{"compound": "clean tungsten (110) surface", "system": "reaction MoOF4 → MoOF3* + F*, 1.13 nm² surface unit cell, gas-phase pressure of 10 Pa", "method": "transition-state theory on r2SCAN+rVV10", "remark": "this method missed its lab check on sticking probabilities; a lower path may exist; other bonds change too; the adsorbed molecule has a nearly broken bond; with estimated vibrations", "log10(A / s⁻¹) for the reaction from the adsorbed state at 250 °C": 12.2, "log10 of the first-order rate constant for reaction of the adsorbed species, in s⁻¹, at 250 °C": 11.6}